Computed values

When the (10-10) surface of hexagonal diamond Si [No. 194] (film thickness: 13.3 Å, termination: H) is calculated with BLYP, the valence band maximum below the vacuum level is 4.39 eV. We ran PET-MAD-S 1.6 (machine-learned potential) on the (11-20) surface of CdZnAsI [No. 160] (thickness t = 4.4 Å) and found that its γ_surf is 0.19 J/m². We ran PBE+D3 on the (100) surface of lautite (CuAsS) [Pnma] (22.3 Å film) and found that its work function Φ is 4.31 eV. When a freestanding sheet of GeSb2SeTe3 [No. 160] (thickness 1 layer) is calculated with HSE06, the theoretical band gap is 0.45 eV.